Calculated properties

clean TiN (100) facet, MoO2Cl2 adsorbed on a full inhibitor layer of 1-octanethiol (bound by OctSH → C8H17S* + ½ H2; 5.6 per nm²), surface cell area 1.78 nm², p = 10 Pa by transition-state theory on r2SCAN+rVV10 (remark: not checked against measurements; its electronic state is in doubt; with estimated vibrations) => log10 of the equilibrium fractional coverage by the intact molecule at 400 °C, ignoring reactions -10.8
Si(100)-(2×1), with one H on each dimer atom, carrying the product of Si-H* + Ru(dmpd)2 → Si-Ru(dmpd)* + Hdmpd (with further changes of bonds), H2 adsorbed, surface cell area 1.18 nm², p = 10 Pa by transition-state theory on rev-vdW-DF2//r2SCAN+rVV10 (remark: not checked against measurements; includes a rearrangement of the surface; the precursor's own reaction is doubtful) => log10 of the equilibrium fractional coverage by the intact molecule at 250 °C, ignoring reactions -10.6
amorphous SiO₂ film surface with an areal OH density of 4.1/nm², (cyclopentadienyl)tris(dimethylamido)hafnium adsorbed on a full inhibitor layer of (dimethylamino)dimethyl(octyl)silane (bound by SiMe2(nOct)(NMe2) + H* → SiC10H23* + C2H7N; 2.8 per nm²), surface cell area 1.45 nm², p = 10 Pa by transition-state theory on optB88-vdW//r2SCAN+rVV10 (remark: not checked against measurements; one patch of a glass that a learned potential made; the slab has a lower form; with estimated vibrations) => log10 of the equilibrium fractional coverage by the intact molecule at 250 °C, ignoring reactions -2.3
bare W(110) surface, tricarbonyl(cycloheptatriene)molybdenum adsorbed on a full inhibitor layer of butanal (bound by butanal → C4H7O* + ½ H2; 4.0 per nm²), less one molecule per cell,, surface cell area 1.48 nm², p = 10 Pa by transition-state theory on rev-vdW-DF2//r2SCAN+rVV10 (remark: not checked against measurements; the adsorbed molecule has taken so much charge that it has all but reacted; the inhibitors move aside, over an unknown barrier; with estimated vibrations) => log10 of the equilibrium fractional coverage by the intact molecule at 250 °C, ignoring reactions 0.0
amorphous Al2O3 with 7.2 OH per nm², bis(acetylacetonato)dioxomolybdenum adsorbed on a full inhibitor layer of acetic acid (bound by AcOH + OH* → C2H3O2* + H2O; 5.4 per nm²), 1.11 nm² cell, gas at 10 Pa by transition-state theory on rev-vdW-DF2//r2SCAN+rVV10 (remark: not checked against measurements; crowded by its periodic images; one patch of a glass that a learned potential made; the reference layer relaxed to a lower form; the slab has a lower form; with estimated vibrations) => log10 of the equilibrium fractional coverage by the intact molecule at 250 °C, ignoring reactions -7.9
bare Ru(0001) surface, TiBr4 adsorbed on a full inhibitor layer of butanethiol (bound by BuSH → C4H9S* + ½ H2; 5.7 per nm²), surface cell area 1.57 nm², p = 10 Pa by transition-state theory on optB88-vdW//r2SCAN+rVV10 (remark: not checked against measurements; with estimated vibrations) => log10 of the equilibrium fractional coverage by the intact molecule at 400 °C, ignoring reactions -7.5
amorphous HfO₂ film surface with an areal OH density of 6.7/nm², diethylzinc adsorbed on a full inhibitor layer of (dimethylamino)trimethylsilane (bound by SiMe3(NMe2) + H* → SiC3H9* + C2H7N; 2.5 per nm²), surface cell area 1.19 nm², p = 10 Pa by transition-state theory on rev-vdW-DF2//r2SCAN+rVV10 (remark: not checked against measurements; one patch of a glass that a learned potential made; with estimated vibrations) => log10 of the equilibrium fractional coverage by the intact molecule at 250 °C, ignoring reactions -9.3
bare Cu(111) surface, bis(acetylacetonato)dicarbonylruthenium adsorbed on a full inhibitor layer of aniline (bound by aniline → C6H6N* + ½ H2; 5.4 per nm²), less one molecule per cell,, surface cell area 1.48 nm², p = 10 Pa by transition-state theory on rev-vdW-DF2//r2SCAN+rVV10 (remark: not checked against measurements; with estimated vibrations) => log10 of the equilibrium fractional coverage by the intact molecule at 250 °C, ignoring reactions -10.8
bare Mo(110) surface, triisobutylaluminium adsorbed on a full inhibitor layer of aniline (bound by aniline → C6H6N* + ½ H2; 2.6 per nm²), surface cell area 1.54 nm², p = 10 Pa by transition-state theory on optB88-vdW//r2SCAN+rVV10 (remark: not checked against measurements; with estimated vibrations) => log10 of the equilibrium fractional coverage by the intact molecule at 250 °C, ignoring reactions -3.6
clean NiAl (110) facet, bis(ethylcyclopentadienyl)ruthenium adsorbed on a full inhibitor layer of aniline (bound by aniline → C6H6N* + ½ H2; 4.3 per nm²), less one molecule per cell,, surface cell area 0.92 nm², p = 10 Pa by transition-state theory on optB88-vdW//r2SCAN+rVV10 (remark: not checked against measurements; crowded by its periodic images; with estimated vibrations) => log10 of the equilibrium fractional coverage by the intact molecule at 250 °C, ignoring reactions -4.8
bare Co(0001) surface, HfCl4 adsorbed on a full inhibitor layer of butylphosphonic acid (bound by BuPO3H2 → PC4H10O3* + ½ H2; 5.4 per nm²), less one molecule per cell,, surface cell area 1.47 nm², p = 10 Pa by transition-state theory on optB88-vdW//r2SCAN+rVV10 (remark: not checked against measurements; with estimated vibrations) => log10 of the equilibrium fractional coverage by the intact molecule at 250 °C, ignoring reactions -6.4
amorphous Si3N4 with 4.3 NH2 and 4.3 NH per nm², carrying the product of N-H* + Ru(dmpd)2 → N-Ru(dmpd)* + Hdmpd, H2 adsorbed, surface cell area 1.16 nm², p = 10 Pa by transition-state theory on ωB97M-V//r2SCAN+rVV10 (remark: not checked against measurements; one patch of a glass that a learned potential made; the precursor's own reaction is doubtful; the slab has a lower form) => log10 of the equilibrium fractional coverage by the intact molecule at 250 °C, ignoring reactions -9.3
hydroxylated monoclinic ZrO2(-111), with 4.5 bridging OH per nm², carrying the product of O-H* + Ru(PhEt)(Et-chd) → O-Ru(PhEt)(Et-chd·H)*, H2 adsorbed, 1.33 nm² cell, gas at 10 Pa by transition-state theory on ωB97M-V//r2SCAN+rVV10 (remark: not checked against measurements) => log10 of the equilibrium fractional coverage by the intact molecule at 250 °C, ignoring reactions -7.0